Computed values

Compound; Space group; Case; Method; Remark; Specific surface energy [J m-2]
zinc-blende niobium nitride(110); -; 16.8 Å thick layer; DFT (LDA); doubtful: it includes the strain energy of another functional's geometry; 0.93
MgSb2(010); P21/m, No. 11; 6.1 Å thick layer; PET-OMat-S (machine-learned potential); -; 0.34